Simulation summary

compound & space group & case & method & remark & result \\
\hline
Ta$_4$GaTe$_3$SeS$_4$ & R3m, rhombohedral & - & PET-MAD-S 1.6 (machine-learned potential) & - & E$_f$ -0.88 eV per atom \\
BaCu$_2$S$_2$(001) surface & Pnma, orthorhombic & film thickness 10.2 Å & DFT (PBEsol) & - & surface formation energy 0.68 J m⁻² \\
Sr$_2$Pd$_4$Sn$_3$As & P$\bar{4}$m2, tetragonal & neutral Sn-on-Pd antisite (site 1 of 3), supercell size: 30 atoms & DFT (r2SCAN) & - & mean outward relaxation of the nearest neighbours around the defect 0.202 Å; greatest distance moved by any host atom 0.213 Å \\
Ni$_2$AuCuSn$_4$ & P$\bar{3}$m1, trigonal & Zn incorporated on the Sn sublattice (next to 3 Cu and 3 Ni), substitution level 1/16 & r2SCAN+SOC & - & density of electronic states g(E) within roughly 0.4 eV on either side of the Fermi level 0.436 states/eV per atom \\
LaRu$_2$Si$_2$N & I4/mmm, tetragonal & Ge incorporated on the Si sublattice, Ge doping level: 25% & DFT (r2SCAN) & - & density of electronic states g(E) within roughly 0.4 eV on either side of the Fermi level 0.354 states/eV per atom \\
TaW$_3$SSe$_7$ & P3m1, trigonal & - & r2SCAN+rVV10 & - & lattice parameter a 3.321 Å; c 25.98 Å \\
trinickel phosphide (Ni$_3$P) & Cmcm, orthorhombic & (001) face, film thickness 9.9 Å & OFR2 & doubtful: it includes the strain energy of another functional's geometry & surface formation energy 2.13 J m⁻² \\
AuCu$_2$NiSn$_2$(100) surface & C2/m, monoclinic & film thickness 19.5 Å & hybrid DFT (HSE06) & - & density of electronic states g(E) within roughly 0.2 eV on either side of the Fermi level 0.299 states/eV per atom \\
Hf$_5$Zn(110) surface & P4/mmm, tetragonal & film thickness 6.7 Å & MACE-MPA-0 (machine-learned potential) & - & surface formation energy 1.67 J m⁻² \\
Ca3PdIn3Sn2 & P-62m & - & SevenNet-l3i5 (machine-learned potential) & - & E$_f$ -0.60 eV per atom \\
HfZrCN & P4mm, tetragonal & - & HSEsol & - & density of electronic states g(E) within roughly 0.4 eV on either side of the Fermi level 0.198 states/eV per atom \\
HgZnS$_2$ & R3m, rhombohedral & - & TM & - & calculated maximum bandgap in the neighbourhood of the Fermi energy 0.533 eV; calculated energy gap between occupied and unoccupied states 0.533 eV \\
Hf$_2$TiN(100) surface & Immm, orthorhombic & film thickness 11.3 Å & hybrid DFT (HSE06) & - & density of electronic states g(E) within roughly 0.2 eV on either side of the Fermi level 0.655 states/eV per atom \\
Pd4CuSn & C2/m & neutral Cu vacancy, 36-atom cell & HISS & - & density of electronic states g(E) within roughly 0.4 eV on either side of the Fermi level 0.279 states/eV per atom \\
V$_2$W$_5$C$_2$N$_5$ & P3m1, trigonal & - & PET-MAD-S 1.6 (machine-learned potential) & - & incompressibility 311 GPa \\
Ba$_2$Ag$_2$S$_2$Se & C2/m, monoclinic & - & DFT (PBEsol) & - & E$_f$ -1.22 eV per atom \\
IrRh3 & Pm-3m & - & DFT (LDA) & doubtful: it includes the strain energy of another functional's geometry & E$_f$ 0.00 eV per atom \\
Eu$_2$Se$_3$S & Imm2, orthorhombic & - & DFT (PBEsol) & - & net magnetization 2.00 μB/atom \\
TiPdAu & I4mm & - & DFT (PBEsol) & - & elastic tensor component C$_{13}$ 140.0 GPa; elastic tensor component C$_{33}$ 305.9 GPa; elastic tensor component C$_{44}$ 79.26 GPa; VRH Poisson's ratio 0.373 \\
Tl2ZnSiTe4 & I-42m & neutral Zn vacancy, 32-atom cell, from the pure elements & r2SCAN+SOC & - & energy of formation 2.32 eV \\
Sc$_2$InN$_3$(010) surface & C2/c, monoclinic & film thickness 9.6 Å & DFT (r2SCAN) & - & calculated E$_{gap}$ 0.79 eV \\
TaRuCo & P6$_3$/mmc, hexagonal & neutral Ta vacancy defect, supercell size: 36 atoms & AM05 & - & density of electronic states g(E) within roughly 0.4 eV on either side of the Fermi level 1.014 states/eV per atom; electron spin polarization in an energy window around E$_F$ -8.75 %; cell spin magnetic moment 2.698 μB; maximum spin magnetic moment on a single atom 0.983 μB \\
Ir$_3$Zn$_7$ & C2/m, monoclinic & - & DFT (r2SCAN) & - & atomic volume 13.6 Å³/atom \\
Ba$_3$MnN$_3$ & P6$_3$/m, hexagonal & - & DFT (r2SCAN) & - & atomic volume 22.5 Å³/atom \\
YZrAs & P4/nmm & (100) surface, 8.1 Å film & AM05 & doubtful: it includes the strain energy of another functional's geometry & surface formation energy 1.61 J m⁻² \\
CsRbCdNiF$_6$ & F$\bar{4}$3m, cubic & - & DFT (PBEsol) & not the ground state & E$_f$ -2.28 eV per atom \\
NiCu$_2$Si & I$\bar{4}$m2, tetragonal & neutral Cu vacancy defect (site 2 of 2), supercell size: 32 atoms & DFT (LDA) & - & density of electronic states g(E) within roughly 0.4 eV on either side of the Fermi level 0.442 states/eV per atom \\
CoAgCu$_5$ & R3m, rhombohedral & - & DFT (LDA) & - & calculated E$_{gap}$ 0.00 eV \\
ScBiS3 & P21/m & (100) surface, 18.3 Å film & PET-OMat-S (machine-learned potential) & - & surface formation energy 0.53 J m⁻² \\
GeSi$_{13}$C$_2$ & Cm, monoclinic & neutral Si vacancy defect (site 3 of 10), supercell size: 32 atoms & HISS & - & density of electronic states g(E) within roughly 0.4 eV on either side of the Fermi level 0.079 states/eV per atom \\
CaMg2P2O8 & P-3 & (10-11) surface, 11.5 Å film & HISS & - & ionization potential 8.52 eV \\
Zr$_2$Te(100) surface & C2/m, monoclinic & film thickness 22.8 Å & DFT (r2SCAN) & - & work function 4.01 eV \\